| Formula | Case | Functional | Remark | Log10 of an upper bound on the high-pressure rate constant in s⁻¹ (200 °C) | Log10 of an upper bound on the high-pressure rate constant in s⁻¹ (300 °C) | Log10 of an upper bound on the high-pressure rate constant in s⁻¹ (400 °C) |
|---|---|---|---|---|---|---|
| the gas-phase reaction [MgF2]2 → 2 MgF2 | - | a collision-limit estimate on ωB97M(2)//PBE0-D3(BJ) | not checked against measurements | -10.3 | -5.6 | -2.2 |
| gas-phase reaction SiMe3Et → SiMe3 + Et | - | a collision-limit estimate on ωB97M-V//PBE0-D3(BJ) | not checked against measurements | -21.8 | -14.5 | -9.5 |
| gas-phase reaction Ga(iPr-fmd)3 → Ga(iPr-fmd)2 + iPr-fmd | iPr-fmd: N,N'-diisopropylformamidinato | a collision-limit estimate on ωB97M(2)//PBE0-D3(BJ) | not checked against measurements | -18.3 | -11.2 | -6.2 |
| gas-phase reaction MoF2Cl3 → MoF2Cl2 + Cl | - | a collision-limit estimate on ωB97M-V//PBE0-D3(BJ) | not checked against measurements | -5.9 | -1.8 | 1.0 |